Q: What does PBEsol on r2SCAN geometries give for the point defect Na(Ta) in Ta4N5 (#87) (remark: not checked against measurements)?
A: The dissolution energy of Na with elemental bulk Na and Ta as reference states is 2.40 eV.

Task: estimate the PBEsol on r2SCAN geometries result for Sc on Al's site in Ti2AlC (P63/mmc) (remark: not checked against measurements).
Answer: dissolution energy of Sc with elemental bulk Sc and Al as reference states 1.11 eV

Task: estimate the r2SCAN result for the point defect Ga(i) in WN (#221) (remark: not checked against measurements).
Answer: solution energy of Ga relative to bulk Ga 1.34 eV

Q: What does PBE0-D3(BJ) on r2SCAN+rVV10 geometries give for one Kr atom in amorphous Nb2O5 (at one cell's lowest site, centred 2.92 Å from the nearest atom of the undisturbed glass, closest contact Kr to O 3.17 Å) (remark: not checked against measurements; a learned potential made the glass; bonds of the glass change)?
A: The E_sol (vs. free gas, < 0 if bound) is -0.23 eV.

Task: estimate the PBEsol on rescaled r2SCAN geometries result for F trapped at a vacancy of Ta in Ta2C (P-3m1) (F next to 3 Ta, including the vacancy's formation, F taken from HF with release of H2, removed Ta referred to the pure element) (remark: not checked against measurements).
Answer: E_sol (no ZPE) 4.78 eV and solution energy including r2SCAN zero-point energy 4.73 eV

Q: What does RPBE on r2SCAN geometries give for the point defect Ge(Si) in TiSi (#62) (remark: not checked against measurements)?
A: The dissolution energy of Ge with elemental bulk Ge and Si as reference states is 0.45 eV.

Task: estimate the HSE06 on r2SCAN geometries result for amorphous TiO2 with one added Ir atom (charge +3, Fermi level at mid-gap, mean over cells' lowest sites) (remark: not checked against measurements; a learned potential made the glass).
Answer: solution energy relative to a free Ir atom -6.84 eV

Task: estimate the PBEsol on r2SCAN geometries result for the point defect Sc(Si) in CoSi2 (#225) (rich limits set by the pure elements or spontaneous vacancies, ignoring other compounds) (remark: not checked against measurements).
Answer: heat of solution of bulk scandium at the Co-rich limit -0.16 eV and heat of solution of bulk scandium at the Si-rich limit 0.71 eV

Task: estimate the r2SCAN+rVV10 on r2SCAN geometries result for a single Sn interstitial in H-free a-SiOC containing 9% C (charge 0, mean over cells' lowest sites) (remark: not checked against measurements; the glass is a bond-switching model).
Answer: solution energy relative to bulk Sn 0.97 eV and solution energy relative to a free Sn atom -2.41 eV

Task: estimate the PBEsol on r2SCAN geometries result for amorphous Ru37Ta37N26 with one added Pt atom (relaxed from the largest voids, mean over sites) (remark: not checked against measurements; a learned potential made the glass).
Answer: solution energy relative to bulk Pt 0.11 eV

Q: What does RPBE on r2SCAN geometries give for amorphous Zr41Si11N48 with one added Nb atom (relaxed from the largest voids, mean over sites) (remark: not checked against measurements; a learned potential made the glass; an estimate, as the glass settled further at some sites; the glass settled further at some sites)?
A: The solution energy relative to bulk Nb is 0.50 eV.

Task: estimate the PBE0-D3(BJ) on r2SCAN+rVV10 geometries result for one Ne atom in non-crystalline SnO2 (at one cell's lowest site, centred 2.7 Å from the nearest atom of the undisturbed glass, closest contact Ne to O 2.73 Å) (remark: not checked against measurements; a learned potential made the glass).
Answer: E_sol (vs. free gas, < 0 if bound) -0.02 eV

Task: estimate the DD-PBE0 on r2SCAN geometries result for an extra Pd atom in hydrogenated amorphous silicon carbonitride (SiCN:H) with 39% H (charge 0, mean over cells' lowest sites) (remark: not checked against measurements; the glass is a bond-switching model).
Answer: solution energy relative to a free Pd atom -2.33 eV

Q: What does PBEsol on r2SCAN geometries give for amorphous Zr2Al2O7 with one added Rh atom (charge -1, Fermi level at mid-gap, mean over cells' lowest sites) (remark: not checked against measurements; a learned potential made the glass)?
A: The solution energy relative to bulk Rh is 3.50 eV and the solution energy relative to a free Rh atom is -3.17 eV.

Task: estimate the PBEsol on r2SCAN geometries result for the point defect Na(V) in VN (#187) (remark: not checked against measurements; a structure wasn't relaxed in its final electronic state).
Answer: dissolution energy of Na with elemental bulk Na and V as reference states 5.66 eV

Q: What does r2SCAN+rVV10 on r2SCAN geometries give for amorphous Zr2Al2O7 with one added Ni atom (charge +2, Fermi level at mid-gap, mean over cells' lowest sites) (remark: not checked against measurements; a learned potential made the glass)?
A: The solution energy relative to bulk Ni is 0.67 eV and the solution energy relative to a free Ni atom is -4.18 eV.

Task: estimate the r2SCAN result for interstitial C in Hf (P63/mmc) (most stable site, C next to 6 Hf, C taken from diamond) (remark: this method missed its lab check on heats of solution).
Answer: E_sol (no ZPE) -2.16 eV

Task: estimate the RPBE on rescaled r2SCAN geometries result for B trapped at a vacancy of Si in Ti5Si3 (#193) (B next to 9 Ti, including the vacancy's formation, B taken from B2H6 with release of H2, removed Si referred to the pure element) (remark: not checked against measurements).
Answer: E_sol (no ZPE) 1.35 eV and solution energy including r2SCAN zero-point energy 0.99 eV

Task: estimate the optB86b-vdW on r2SCAN geometries result for Bi on Mo's site in Mo (Im-3m) (remark: not checked against measurements).
Answer: solution energy of Bi relative to bulk Bi 2.21 eV

Q: What does RPBE on r2SCAN geometries give for the point defect Y(W) in W (#223) (the lowest of the inequivalent sites) (remark: not checked against measurements)?
A: The solution energy of Y relative to bulk Y is 2.40 eV.

Q: What does PBEsol on r2SCAN geometries give for the point defect Cu(N) in Ta4N3 (#139) (vacancy-ordered rock-salt structure, the lowest of the inequivalent sites) (remark: not checked against measurements)?
A: The heat of solution of copper (references: bulk Cu, N2) is 5.90 eV.

Q: What does PBEsol on r2SCAN geometries give for the point defect Ge(Mo) in MoN (#62) (remark: not checked against measurements; the perfect host can distort, which makes this less sure)?
A: The dissolution energy of Ge with elemental bulk Ge and Mo as reference states is 3.40 eV.

Q: What does PBEsol on r2SCAN geometries give for Rh on N's site in TiN (Fm-3m) (rich limits set by the pure elements or spontaneous vacancies, ignoring other compounds) (remark: not checked against measurements)?
A: The heat of solution of bulk rhodium at the Ti-rich limit is 4.24 eV and the heat of solution of bulk rhodium at the N-rich limit is 6.77 eV.

Q: What does PBEsol on rescaled r2SCAN geometries give for the point defect B(i) in Pd2Si (#189) (most stable site, B taken from α-rhombohedral B) (remark: not checked against measurements)?
A: The E_sol (no ZPE) is 0.99 eV.